Simulation summary

trigonal Li6N6Ti2U [P-31m] / DFT (r2SCAN) / zz component of the Li electric-field-gradient tensor in its principal axis system: -0.10 ×10²¹ V/m² / asymmetry parameter η of the Li EFG tensor: 0.88 / magnitude of the Li quadrupole coupling constant: 0.093 MHz / highest-frequency Li NQR line: 0.052 MHz / zz component of the Ti electric-field-gradient tensor in its principal axis system: 0.37 ×10²¹ V/m² / asymmetry parameter η of the Ti EFG tensor: 0.00